Calculated properties

Crystal & Case & Functional & Remark & Thermal conductivity (lattice part, 200 K) [W/(m K)] & Thermal conductivity (lattice part, 400 K) [W/(m K)] & Thermal conductivity (lattice part, 600 K) [W/(m K)] \\
\hline
zinc-blende AlP & W$_\text{Al}$ defect, defect conc. 1E20/cm3, q = +1, 2 unpaired e⁻, excl. free-carrier scattering & r2SCAN + T-matrix and Boltzmann transport & this method missed its lab check on dopants that give free carriers; the defect's scattering is probably a little low; leaves out scattering by the defect's spin or reorientation & 47.8 & 30.4 & 22.5 \\